DFT results

crystal & symmetry & system & theory & work function [eV] \\
\hline
MnRhGe4 & I4/mcm & (211) surface & r²SCAN & 4.59 \\
MgAg5 (10-10) surface & P-62m & - & r²SCAN & 4.09 \\
ZnSiBi2 (001) surface & P-4m2 & - & r2SCAN+rVV10 & 3.94 \\
NaBa3O2 & P21/m & (10-1) surface & r²SCAN & 2.45 \\
Tb5AgTl4 (215) surface & P4/mmm & - & r²SCAN & 3.32 \\
TiMo3 (121) surface & Immm & - & r²SCAN & 3.88 \\
FeCo4Ni4 (110) surface & I4/mmm & - & r²SCAN & 4.49 \\
Y4C5 & Pbam & (100) surface & r²SCAN & 3.39 \\
Pr12Ni6Zn (111) surface & Im-3 & non-spin-polarized & r²SCAN & 3.01 \\
Sc2Ni4Ga3 (021) surface & Cmce & non-spin-polarized & r²SCAN & 3.93 \\
YIr2B2C & I4/mmm & (213) surface & r²SCAN & 4.14 \\
BaMg5Au2 (103) surface & Immm & - & r²SCAN & 3.25 \\
MgNi2O3(O2) & Cmcm & (010) facet & r²SCAN & 4.75 \\
Sr2Cu2In (001) surface & Immm & - & r²SCAN & 2.15 \\
Cu2Sb (001) surface & P4/nmm & - & r2SCAN+rVV10 & 4.62 \\
La2Mn2Co15 & R-3m & (10-11) surface & r²SCAN & 3.30 \\
BaRhSn4 (010) surface & Cmcm & - & r²SCAN & 4.04 \\
Zr3Zn2O (211) surface & P4132 & - & r²SCAN & 3.42 \\
NiTi3S6 (0001) surface & R-3 & - & r²SCAN & 5.00 \\
Ti4CN (111) surface & P21/c & - & r²SCAN & 2.86 \\
HoIr3Ge7 (11-20) surface & R-3c & - & r2SCAN+rVV10 & 4.17 \\
WMo2 (113) surface & Fmmm & - & r²SCAN & 4.66 \\
VAu4 & I4/m & (231) surface & r²SCAN & 4.79 \\
Rb2IrN2 (21-30) surface & P-3m1 & - & r²SCAN & 1.95 \\